| Formula | Symmetry | System | Method | Remark | Result | lab value |
|---|---|---|---|---|---|---|
| a free-standing (111) film of 4 cation layers cut from brookite (Pbca) TiO2 | - | indexed on a 9.2 × 5.4 × 5.1 Å cell, with 4 HF taken up on each face per 74 Å² cell | one-shot HSE06 on r2SCAN+rVV10 orbitals and geometries | not checked against measurements | surface energy γ (mean of both faces, relative to the crystal and free HF at 0 K) -0.4 J m-2; average adsorption energy E_ads per HF molecule, referenced to the clean slab (negative if favourable) -1.421 eV | - |
| wolfram | #229 | (322)-oriented surface, unreconstructed (211) vicinal | RPBE on rescaled PBEsol geometries | not checked against measurements | surface energy γ 3.4 J m-2 | W (Im-3m): mean surface energy = 2.765 J/m² |
| unsupported (112) nanosheet comprising 16 cationic layers of t-ZrO₂ (P42/nmc) | - | 3.6 x 3.6 x 5.2 Å reference cell for hkl, uncovered surfaces | PBEsol on r2SCAN+rVV10 geometries | not checked against measurements; it may have no barrier to the lower form; only metastable | surface energy γ (mean of both faces) 1.6 J m-2; excess energy over the monoclinic bulk crystal (space group P21/c) 304.2 meV per cation; abs(E_vac(top face) − E_vac(bottom face)) 0.00 eV | - |
| unsupported (112) nanosheet comprising 8 cationic layers of t-Hf₀.₅Zr₀.₅O₂ (P42/nmc) | - | 1 O replaced (2 F for each) per 37 Å² surface cell per side, layer-by-layer Hf/Zr ordering, indices of the 3.6 × 3.6 × 5.2 Å bulk cell | LDA on r2SCAN+rVV10 geometries | not checked against measurements; it may have no barrier to the lower form; only metastable | surface energy γ (mean of both faces, relative to the crystal and free HF and H2O at 0 K) 0.5 J m-2; E_rel w.r.t. bulk monoclinic P21/c, HF(g) and H₂O(g) at 0 K 223.5 meV per cation; abs(E_vac(top face) − E_vac(bottom face)) 0.21 eV | - |
| a free-standing (100) film of 8 cation layers cut from rock salt (Fm-3m) ZnO | - | 2×2 cell, with 2 H2O taken up on each face per 36 Å² cell | PBEsol on r2SCAN+rVV10 geometries | the same calculation in r2SCAN+rVV10 missed its lab check | surface energy γ (mean of both faces, relative to the crystal and free H2O at 0 K) 0.1 J m-2; average adsorption energy E_ads per H₂O molecule, referenced to the clean slab (negative if favourable) -0.693 eV | - |
| a free-standing (0001) film of 4 cation layers cut from hexagonal (P-3m1) La2O3 | - | indexed on a 3.9 × 3.9 × 6.1 Å cell, 2×2 cell, with 2 × (O added as a peroxide) on each face per 53 Å² cell | one-shot HSE06 on r2SCAN+rVV10 orbitals and geometries | not checked against measurements | surface energy γ (mean of both faces, relative to the crystal and free O2 at 0 K) 0.8 J m-2; energy relative to bulk hexagonal (P-3m1) phase and free O₂ at 0 K 316.4 meV per cation; ΔE_rxn for bare film + O₂ → surface peroxide, per O added (negative if exothermic) 0.061 eV; Δ(E_vac − E_VBM) relative to the bare film (bulk VBM, mean of the two faces) -0.17 eV | - |
| Rh | Fm-3m | (7 5 -1) surface, unreconstructed, vicinal to (110) | RPBE on rescaled PBEsol geometries | not checked against measurements | surface energy γ 2.2 J m-2 | - |
| a free-standing (010) film of 6 cation layers cut from antipolar orthorhombic (Pbca) HfO2 | - | indexed on a 10.0 × 5.2 × 5.0 Å cell, at +3% biaxial strain, bare | r2SCAN on r2SCAN+rVV10 geometries | not checked against measurements; it may have no barrier to the lower form; only metastable | surface energy γ (mean of both faces, relative to the equally strained crystal) 1.6 J m-2; energy difference ΔE relative to the undeformed monoclinic (P21/c) bulk crystal 550.0 meV per cation; abs(E_vac(top face) − E_vac(bottom face)) 0.00 eV | - |
| cobalt metal | #194 | (61̄5̄0)-oriented surface, unreconstructed stepped surface, (101̄0) terraces with closely spaced top two planes, PBEsol minimum-energy edge termination with 7-fold coordinated Co as its least coordinated atom | LDA on rescaled PBEsol geometries | not checked against measurements | surface energy γ 3.1 J m-2 | Co (Fm-3m): mean surface energy = 2.282 J/m² (high temperature, near melting point) |
| platinum | #225 | (223)-oriented surface, unreconstructed (111) vicinal | RPBE on rescaled PBEsol geometries | not checked against measurements | surface energy γ 1.4 J m-2 | Pt (Fm-3m): mean surface energy = 2.28 J/m² (solid at melting point) |
| nickel | #225 | (111)-oriented surface, reconstruction not included | r2SCAN+rVV10 on rescaled PBEsol geometries | not checked against measurements | surface energy γ 2.4 J m-2 | Ni (Fm-3m): mean surface energy = 1.9 J/m² (at high temperature, weighted wire creep) |